Computed values

Within vdW-DF3-opt2, CsCl-type ZrCo is found to have a spin contribution to the Zr magnetic moment of 0.00 μB and a spin contribution to the Co magnetic moment of 0.52 μB.